rev-vdW-DF2//r2SCAN+rVV10 predicts that the reaction Mo(C6H6)(C6H6·H)* + H2 → MoH(C6H6)(C6H6·H)* + H* (with that H on an atom that held the fragment, and then MoC12H14 leaves to the gas) on amorphous SiO2 with 4.1 OH per nm², carrying the product of O-H* + Mo(C6H6)2 → O-Mo(C6H6)(C6H6·H)* (cell footprint 1.45 nm²) (remark: not checked against measurements; a lower path may exist; one patch of a glass that a learned potential made; the precursor's own reaction is doubtful; the slab has a lower form) has an activation barrier from the adsorbed state of 0.68 eV and an ETS − E(separated reactants) of 0.60 eV. rev-vdW-DF2//r2SCAN+rVV10 gives the reaction SiH4(g) + Cl* → H* + SiH3Cl(g) (exchange with a surface group; the two bonds swap partners) at a surface Si atom on Cl-terminated Si(001)-(2×1) under +3.0% in-plane strain (cell cross-section 2.51 nm² parallel to the surface) (remark: not checked against measurements) an activation energy from the adsorbed state of 1.39 eV, a saddle-point energy relative to the separated reactants of 1.27 eV, a barrier for the back reaction of the adsorbed products of 1.32 eV and a maximum uphill energy along the full pathway through desorption, from any state to any later one of 1.39 eV. HSE06-D3(BJ)//r2SCAN+rVV10 with a CCSD(T) cluster correction gives the etch step (*N)2(*NH)SiF + CH3F(g) → (*N)2SiF2 + *NH(CH3) (CH3F breaking the Si-N back bond (to *NH)) on β-Si3N4(0001) with 6.0 × 10¹⁴ F/cm² and 6.0 × 10¹⁴ NH/cm² (computational cell spanning 1.50 nm² in the surface plane) (remark: r2SCAN+rVV10 missed its lab check on barriers; a lower path may exist) an activation energy from the adsorbed state of 4.07 eV, a relative TS energy (separated reactants = 0) of 3.74 eV, a back-reaction barrier from an intermediate of 2.62 eV and an overall activation energy (maximum energy increase from any state to any subsequent state) of 4.07 eV. r2SCAN+rVV10 predicts that the reaction H(g) + Cl* → HCl(g) (abstraction by a radical) at a surface Ge atom next to Ge on Cl-covered Si(001)-2×1 (2.36 nm² cell) (remark: this method missed its lab check on barriers) has an activation energy from the adsorbed state of 0.07 eV, a saddle-point energy relative to the separated reactants of 0.00 eV, a barrier for the back reaction of the adsorbed products of 1.17 eV and a maximum uphill energy along the full pathway through desorption, from any state to any later one of 0.27 eV. HSE06-D3(BJ)//r2SCAN+rVV10 predicts that the etch step CF4(g) → CF2 (on 1 O) + 2 F (each on 1 Al) (CF4 breaking its C-F bond) on Al2O3(0001) (α phase, bare surface) (simulation cell with a 1.37 nm² cross-section parallel to the surface) (remark: not checked against measurements) has an activation energy from the adsorbed state of 1.90 eV, a transition-state energy vs. reactants at infinite separation of 1.56 eV, an energy barrier for the back reaction of 3.79 eV and an overall energy barrier (largest energy rise from any state to any later state) of 1.90 eV.